First-principles data

We ran r²SCAN on Ta at the coincidence interface of Ir(111) with Ta-terminated WC-type TaN(0001) (solute coverage 1 atom per 1.02 nm², 16:13 coincidence cell, 13.9° rotation, TaN strained 2.7% and 2.7%) (remark: not checked against measurements; an idealized interface, with no sites tried inside the TaN; the host has moments that may be an artifact; the conductor would break within itself first) and found that its free-surface segregation energy, solute on the TaN fracture surface, referenced to a substitutional site in bulk iridium (negative if bound) is 3.36 eV.